First-principles data

Formula & Space group & System & Method & Remark & Result \\
\hline
Au$_3$Cu & - & (0001) slab, about 12 Å thick ({0001} on the underlying hexagonal axes), with Ag for the outermost Au & hybrid DFT (HSE06) & doubtful & density of electronic states g(E) within roughly 0.2 eV on either side of the Fermi level 0.421 states/eV per atom \\
Y$_4$ZnGa$_3$(010) & #44 & 10.7 Å film & DFT (r2SCAN) & - & density of electronic states g(E) within roughly 0.2 eV on either side of the Fermi level 0.944 states/eV per atom \\
In2AlF6 & C2/m & (010) surface, 10.8 Å film & DFT (r2SCAN) & - & density of electronic states g(E) within roughly 0.2 eV on either side of the Fermi level 0.053 states/eV per atom \\
HfCoSi(001) & #62 & 7.0 Å film & DFT (LDA) & - & density of electronic states g(E) within roughly 0.2 eV on either side of the Fermi level 0.936 states/eV per atom \\
PtIn$_5$(110) & #140 & 10.5 Å film & optPBE-vdW & - & density of electronic states g(E) within roughly 0.2 eV on either side of the Fermi level 0.553 states/eV per atom \\
MnFe2Ga & Immm & - & DFT (r2SCAN) & - & density of electronic states g(E) within roughly 0.2 eV on either side of the Fermi level 0.639 states/eV per atom; Fermi-surface average of v$_F$ 3.205 10⁵ m/s; spin polarisation near the Fermi level 2.28 %; highest spin magnetic moment among all atomic sites 2.474 μ_B \\
Bi$_3$SbTe$_2$(010) & #15 & 13.9 Å film & vdW-DF-cx & - & density of electronic states g(E) within roughly 0.2 eV on either side of the Fermi level 0.491 states/eV per atom \\
TiGa(001) & #141 & 9.6 Å film & DFT-PBEsol & - & density of electronic states g(E) within roughly 0.2 eV on either side of the Fermi level 0.763 states/eV per atom \\